DFT results

Calculations on MnNi2In3 (P4/mmm) with DFT-r2SCAN yield a density of states N(E) averaged over approximately EF ± 0.4 eV of 0.481 states/eV per atom and a highest spin moment of any atom of 3.805 Bohr magnetons.

With DFT-PBEsol, we obtain for GaInLa3Pt3Sn (Pm, #6) (-3% biaxial strain in the (100) plane) a density of states N(E) averaged over approximately EF ± 0.2 eV of 0.575 states/eV per atom, an E_strained − E_unstrained of 22.06 meV/atom and a mean biaxial stress (tension positive) of -5.473 GPa.

Calculations on cadmium selenide (R-3m, #166) (on the lattice of CdTe) with HSE06+D3 yield a single-crystal elastic constant C33 of 3.26 GPa, a single-crystal elastic constant C44 of 1.27 GPa and an isotropic Poisson ratio (VRH) of 0.213. Experiment gives unstrained CdSe (P63mc) a Poisson's ratio of 0.37.

With DFT-HSE06, we obtain for Pt6SnW (P4/mmm, #123) a V/N of 15.7 Å^3/atom.

With DFT-HSE06, we obtain for KNa2YCl6 (R3) (+1.5% biaxial strain in the (0001) plane) a calculated min. direct gap of 6.760 eV, an E_strained − E_unstrained of 1.000 meV/atom and a mean biaxial stress (tension positive) of 0.469 GPa.

With PET-OMat-S (machine-learned potential), we obtain for Au8Rh (I4/mmm, #139) a single-crystal elastic constant C44 of 28.36 GPa, an isotropic Poisson ratio (VRH) of 0.442, a polycrystalline longitudinal elastic wave velocity vl of 3.082 km s⁻¹, a polycrystalline shear wave velocity of 0.991 km s⁻¹ and a θD^el of 129.4 K.

With DFT-HSE06, we obtain for Ca2Ir4InSi3 (P-4m2) a V/N of 17.6 Å^3/atom.

Calculations on a sheet of Hf4ZrSe10 (+1.5% biaxial strain in its plane) with MACE-MPA-0 (machine-learned potential) yield an E_strained − E_unstrained of 4.309 meV/atom and an average in-plane stress (tensile positive) of 1.068 N/m.

With DFT-r2SCAN, we obtain for AgCo3NbNi (R3m, #160) (at 6 GPa) a net spin moment of 0.67 μB/atom.

With DFT-PBEsol, we obtain for Y2ScBN4 (Pmmm) a V/N of 12.0 Å^3/atom.

With DFT-PBEsol, we obtain for AsCMo3 (Cmcm, #63) (+1% biaxial strain in the (001) plane) a density of states N(E) averaged over approximately EF ± 0.2 eV of 0.742 states/eV per atom, an E_strained − E_unstrained of 3.152 meV/atom and a mean biaxial stress (tension positive) of 3.606 GPa.

Calculations on Co5FeTi6 (Immm, #71) with DFT-PBEsol yield a net spin moment of 0.33 μB/atom.